Calculated properties

Q: What does MACE-MPA-0 (machine-learned potential) give for a neutral missing Ba atom (v_Ba) in BaTiO₃ in Pm, No. 6 (-1% biaxial (001) strain, 30-atom supercell, elemental reference states)?
A: The energy of formation is 7.9 eV.

Task: estimate the PBE result for WZrSeTe₃ in P3m1, No. 156.
Answer: N(E) within ~0.4 eV of EF 0.433 states/eV per atom

Q: What does PBE+D3 give for Pb₂SiGeO₆ in Cm, No. 8 (remark: doubtful: it includes the strain energy of another functional's geometry)?
A: The E_f is -1.5 eV per atom.

Q: What does PET-OMAD-S (machine-learned potential) give for Al₂NP in P3m1, No. 156?
A: The E_f is -0.7 eV per atom.

Task: estimate the r2SCAN result for HfZr₃O₈ in I4̄2m, No. 121.
Answer: maximum zone-centre vibrational frequency of the computational cell 708.5 1/cm and ΔE_mix vs. P42/nmc ZrO₂ and P42/nmc HfO₂ 0.367 meV/atom

Q: What does PBEsol give for neutral Ce on the Mn site in tetragonal CeMn2Ge2 in I4/mmm (25-atom cell)?
A: The average outward breathing displacement of the defect's nearest neighbours is 0.300 Å and the maximum change in position of a host atom is 0.300 Å.

Task: estimate the PBE result for Pb incorporated on the In sublattice (Pb_In) in rock salt InN in Fm3̄m, No. 225 (sublattice concentration 1/16) (remark: doubtful: it includes the strain energy of another functional's geometry).
Answer: substitutional energy 1.5 eV

Q: What does LDA give for YLuCl₆ in C2, No. 5 (remark: doubtful: it includes the strain energy of another functional's geometry)?
A: The E_f is -2.5 eV per atom.

Task: estimate the LDA result for the (1 0 0) face of YTeF in P4/nmm, No. 129 (12.2 Å slab).
Answer: E_vac − E_CBM 3.9 eV

Task: estimate the PET-OMAD-S+D3(BJ) (machine-learned potential) result for MgCdCl2Br2 in Cm (remark: without LO-TO splitting).
Answer: highest-frequency Γ mode without LO–TO splitting 287 1/cm

Q: What does PW91 give for I substituting for S in NbPbS2 in P63/mmc (1 in 16) (remark: doubtful: it includes the strain energy of another functional's geometry)?
A: The substitutional energy is 1.3 eV.

Task: estimate the PBE+D3(BJ) result for the (1 0 0) face of CsLiTeO₄ in I4̄, No. 82 (12.1 Å slab).
Answer: valence band maximum below the vacuum level 6.6 eV

Task: estimate the r2SCAN result for Ir.
Answer: N(E) within ~0.4 eV of EF 0.856 states/eV per atom

Q: What does HSE06+D3(BJ) give for the (010) surface of CdZn2SSe2 in Cm (6.1 Å film)?
A: The valence band maximum below the vacuum level is 6.4 eV.

Q: What does r2SCAN give for the (1 1 0) face of Hf₂VRh in P4/mmm, No. 123 (6.8 Å slab) (remark: doubtful: it includes the strain energy of another functional's geometry)?
A: The surface energy is 2.2 J/m2.

Q: What does PBEsol give for the (100) surface of NbNi3 in Pmmn (4.2 Å film)?
A: The N(E) within ~0.2 eV of EF is 0.936 states/eV per atom.